{"formula": "zinc-blende Ge₀.₅Si₀.₅", "case": "fluorine substituting for germanium (F_Ge)", "xc": "HSE", "nearest-neighbor F-Si distance (charge state +1) [Å]": 1.66, "off-center displacement of F (charge state +1) [Å]": 0.90, "nearest-neighbor F-Si distance (charge state 0) [Å]": 1.65, "off-center displacement of F (charge state 0) [Å]": 1.01, "nearest-neighbor F-Si distance (charge state -1) [Å]": 1.67, "off-center displacement of F (charge state -1) [Å]": 1.27}
{"formula": "silicon carbodiimide nitride", "sg": "Aea2", "case": "interstitial fluorine atom (Fᵢ)", "xc": "HSE", "nearest-neighbor F-Si distance (charge state -1) [Å]": 1.69}